Simulation summary

formula	case	method	remark	result
AlAs	Ti on the Al site, minimum-energy configuration at every charge state	HSE	not checked against measurements	change in formation energy at a hydrostatic volume change of -1.5% (charge 0) 42 meV; change in formation energy at a hydrostatic volume change of +1.5% (charge 0) -41 meV; change in formation energy at -2% biaxial strain in the (001) plane in the most favourable orientation (charge 0) 8 meV; change in formation energy at +2% biaxial strain in the (001) plane in the most favourable orientation (charge 0) -94 meV; change in formation energy at -1% strain under uniaxial stress along [110] in the most favourable orientation (charge 0) 3 meV; change in formation energy at +1% strain under uniaxial stress along [110] in the most favourable orientation (charge 0) -21 meV
MoF6 adsorbed on hydroxylated β-Ga2O3(010), with 5.8 terminal OH and 5.8 bridging OH per nm²	coverage 0.73 per nm², reacted: split into MoOF5 (with O from the surface, on Ga) and F (on Ga), 1 Mo-F bond opened	r²SCAN+rVV10	not checked against measurements; other products may be lower	reactive adsorption energy from the gas (negative if exothermic) -1.61 eV
SiCl3I* → SiCl2I* + Cl* on the Mo/Si-terminated (110) surface of tetragonal MoSi2	-	rev-vdW-DF2	not checked against measurements	reaction energy (each species adsorbed separately) -0.63 eV
interstitial H in amorphous In-La oxide (In:La = 5:1)	-	r²SCAN	a learned potential made the glass; not checked against measurements; the RPA puts such levels lower in energy	standard deviation over sites of the transition level (+1/-1, counting only the hydride at -1) 0.29 eV